Crystal	Symmetry	Case	Functional	Frequency below which heat is carried in 100 nm grains (50%) [cm-1]	Frequency below which heat is carried in 100 nm grains (90%) [cm-1]
ScYLa₂S₆	P2₁/c, no. 14	at a temperature of 300 K	r2SCAN	51	181
Pt₂TlS₃	P3̄m1, no. 164	at a temperature of 300 K	r2SCAN	71	169
Bi₄Th₃	I4̄3d, no. 220	at a temperature of 600 K	r2SCAN+rVV10	46	94
HfPtBa₂O₆	Fm3̄m, no. 225	at a temperature of 600 K	r2SCAN	89	277
AlBa₂SbO₆	Fm3̄m, no. 225	at a temperature of 300 K	r2SCAN	97	341
tetragonal Tm₂Ge₂O₇	-	at a temperature of 300 K	r2SCAN	62	125
AsO2	P-1	at 300 K	r2SCAN+rVV10	62	226
NiLaIO₆	P312, no. 149	at a temperature of 300 K	r2SCAN	75	229
Cr₃TlS₅	C2/m, no. 12	at a temperature of 600 K	r2SCAN	128	210
Zn3FeCr8S16	R3m	at 300 K	r2SCAN	77	172
NiCaSi₂O₆ clinopyroxene	-	at a temperature of 600 K	r2SCAN+U	114	448
AgZnPdF6	C2/c	at 300 K	r2SCAN	47	124
BaMn(PO4)2	C2/m	at 600 K	r2SCAN+U	148	549
CrAlMnO₄ spinel	Imma, no. 74	at a temperature of 600 K	r2SCAN+U	116	322
InO	I4/mmm, no. 139	at a temperature of 600 K	r2SCAN	68	357
RuHoSr₂O₆	P2₁/c, no. 14	at a temperature of 600 K	r2SCAN	63	210